DFT results

Formula; Space group; Case; measured; Method; Calculated band gap [eV]
ordered RbNa0.5Li0.5Se; P-4m2; -; -; HSE; 3.24
NbRu3; I4/mmm; -; NbRu3 (phase not stated): band gap 0 eV (a metal, no gap); HSE; 0.00
Ba2ZnCuAl6 intermetallic; R-3m; -; -; LDA; 0.00
Mg2Zr2Cd intermetallic; I4/mmm; -; -; r²SCAN+rVV10+SOC; 0.00
Sc2TiZnN (scandium titanium zinc nitride); P4/mmm; -; -; r²SCAN+D3(BJ); 0.00
CsGaSbH; P3m1; -; -; GGA-PBEsol; 0.66
Ba2SnPbO6 (barium tin lead oxide); C2/m; +2% uniaxial strain along [100], other dimensions held; -; HSE; 1.21
ScBiSe3; P21/m; -; -; r²SCAN0; 2.26